{"formula": "HfFePtSi2", "sg": "I-4m2", "xc": "GGA-PBEsol", "lowest optical phonon at the zone centre (negative if imaginary) [cm⁻¹]": 95.94}
{"formula": "tetragonal Sr3Al", "sg": "P4/mmm, tetragonal", "xc": "DFT-LDA", "lowest optical phonon at the zone centre (negative if imaginary) [cm⁻¹]": 68.71}
{"formula": "rhombohedral PdAgSn6", "sg": "R-3, rhombohedral", "xc": "GGA-PBEsol", "lowest optical phonon at the zone centre (negative if imaginary) [cm⁻¹]": 27.94}
{"formula": "trigonal BaCdIrZn6", "sg": "P3m1, trigonal", "xc": "PET-OMat-S (machine-learned potential)", "lowest optical phonon at the zone centre (negative if imaginary) [cm⁻¹]": 50.40}